r²SCAN predicts that the XPS B 1s signal of MnB (Cmcm) (reference: ZrB2, in space group 191) has a BE relative to EF of 187.66 eV, a core-level shift of -0.24 eV, a ΔBE (initial-state contribution) of -0.06 eV and a core-hole screening contribution to the binding energy shift of -0.18 eV.

r²SCAN predicts that the XPS S 2p signal of Ta2S (Pbcm) (reference: 2H-TaS2, in space group 194) has a BE relative to EF of 162.62 eV, a core-level shift of 1.81 eV, a ΔBE (initial-state contribution) of 1.67 eV and a core-hole screening contribution to the binding energy shift of 0.14 eV.

r²SCAN predicts that the XPS Cu 2p signal of Cu7Al (Fm-3m) (reference: copper, in space group 225) has a BE relative to EF of 933.06 eV, a core-level shift of 0.36 eV, a ΔBE (initial-state contribution) of 0.31 eV and a core-hole screening contribution to the binding energy shift of 0.05 eV.

HSE gives the XPS B 1s signal of AlB2-type TaB2 a BE relative to EF of 189.12 eV.

r²SCAN predicts that the Al 2p core level of Nb2Al (P42/mnm) (reference: aluminium, in space group 225) has a BE relative to EF of 71.52 eV, a core-level shift of -1.18 eV, a ΔBE (initial-state contribution) of -1.51 eV and a core-hole screening contribution to the binding energy shift of 0.33 eV.

r²SCAN gives the XPS Mn 2p signal of MnFe2PtN (P4/mmm) (reference: ferromagnetic MnP, in space group 62) a BE relative to EF of 638.87 eV, a core-level shift of 0.17 eV, a ΔBE (initial-state contribution) of -0.45 eV and a core-hole screening contribution to the binding energy shift of 0.63 eV.

r²SCAN gives the XPS Se 3d signal of Cu2HgSnSe2S2 (C2) (reference: 2H-NbSe2, in space group 194) a BE relative to EF of 54.11 eV, a core-level shift of 1.01 eV, a ΔBE (initial-state contribution) of 0.89 eV and a core-hole screening contribution to the binding energy shift of 0.12 eV.

HSE gives the XPS Te 3d5/2 signal of CdI2-type TiTe2 a BE relative to EF of 569.34 eV.

HSE predicts that the Ba 3d5/2 core level of BaNi2P2 (I4/mmm) has a BE relative to EF of 775.61 eV.

r2SCAN+U gives the XPS O 1s signal of rutile MoO2 (P4_2/mnm) a BE relative to EF of 529.24 eV.

r²SCAN gives the XPS As 3d signal of Mn2As (P4/nmm) (reference: arsenic, in space group 166) a BE relative to EF of 40.96 eV, a core-level shift of -0.74 eV, a ΔBE (initial-state contribution) of -0.69 eV and a core-hole screening contribution to the binding energy shift of -0.05 eV.

r²SCAN gives the XPS Cu 2p signal of γ-Cu3Sn (Fm-3m) (reference: copper, in space group 225) a BE relative to EF of 933.40 eV, a core-level shift of 0.70 eV, a ΔBE (initial-state contribution) of 0.45 eV and a core-hole screening contribution to the binding energy shift of 0.24 eV.

r²SCAN gives the XPS Ba 3d signal of Ba6SbSe4 (Cmcm) (reference: barium, in space group 229) a BE relative to EF of 780.77 eV, a core-level shift of 0.27 eV, a ΔBE (initial-state contribution) of -0.37 eV and a core-hole screening contribution to the binding energy shift of 0.63 eV.

r²SCAN gives the XPS S 2p signal of SbS (P-3m1) (reference: 2H-TaS2, in space group 194) a BE relative to EF of 161.73 eV, a core-level shift of 0.92 eV, a ΔBE (initial-state contribution) of 1.13 eV and a core-hole screening contribution to the binding energy shift of -0.21 eV.

r²SCAN predicts that the XPS Y 3d signal of pyrochlore Y2V2O7 (reference: yttrium, in space group 194) has a BE relative to EF of 156.51 eV, a core-level shift of 0.71 eV, a ΔBE (initial-state contribution) of -1.18 eV and a core-hole screening contribution to the binding energy shift of 1.89 eV.

r²SCAN gives the XPS O 1s signal of paramontroseite VO2 (Pnma) (reference: IrO2, in space group 136) a BE relative to EF of 529.08 eV, a core-level shift of -0.92 eV, a ΔBE (initial-state contribution) of -1.00 eV and a core-hole screening contribution to the binding energy shift of 0.09 eV.

r²SCAN predicts that the XPS Zr 3d signal of Zr2Ni7 (C2/m) (reference: zirconium, in space group 194) has a BE relative to EF of 179.03 eV, a core-level shift of 0.23 eV, a ΔBE (initial-state contribution) of -0.02 eV and a core-hole screening contribution to the binding energy shift of 0.24 eV.

r²SCAN gives the Ta 4f core level of TaTe4 (P4/mcc) (reference: tantalum, in space group 229) a BE relative to EF of 23.51 eV, a core-level shift of 1.91 eV, a ΔBE (initial-state contribution) of 2.00 eV and a core-hole screening contribution to the binding energy shift of -0.09 eV.

HSE gives the XPS B 1s signal of YB6 (Pm-3m) a BE relative to EF of 188.02 eV.

r²SCAN gives the XPS Ta 4f signal of TiTa3N4 (Pm-3m) (reference: tantalum, in space group 229) a BE relative to EF of 23.94 eV, a core-level shift of 2.34 eV, a ΔBE (initial-state contribution) of 2.50 eV and a core-hole screening contribution to the binding energy shift of -0.16 eV.

HSE gives the XPS B 1s signal of BaIr2B2 (I4/mmm) a BE relative to EF of 188.19 eV.

HSE gives the XPS Te 3d5/2 signal of CoTe2 (P-3m1) a BE relative to EF of 569.25 eV.

r²SCAN predicts that the XPS Mo 3d signal of MoAl5 (P6_322) (reference: molybdenum, in space group 229) has a BE relative to EF of 227.13 eV, a core-level shift of -0.77 eV, a ΔBE (initial-state contribution) of -0.66 eV and a core-hole screening contribution to the binding energy shift of -0.11 eV.

r²SCAN predicts that the XPS C 1s signal of Cr23C6 (Fm-3m) (reference: graphite, in space group 194) has a BE relative to EF of 283.14 eV, a core-level shift of -1.26 eV, a ΔBE (initial-state contribution) of -0.03 eV and a core-hole screening contribution to the binding energy shift of -1.22 eV.